Computed values

Within rev-vdW-DF2, the band of the antisymmetric Ti-O stretch of O bonded to C and Ti (mixed with the O-C stretch of CH3 bonded to O; one mode per cell) at the reacting site after the step Hf-O-H* + Ti(OMe)4 → Hf-O-Ti(OMe)3* + MeOH (earlier: HfCl4 binds at O-H and loses Cl as HCl, then H2O replaces the grafted group's Cl with OH, releasing HCl (three times)) on hydroxylated (101) face of α-cristobalite SiO2 with 4.9 OH nm⁻² present as single silanols (1.6 nm² cell) (remark: such values missed their lab check in r2SCAN+rVV10; the product may have lower forms) is found to have a wave number (harmonic) of 623 cm^-1.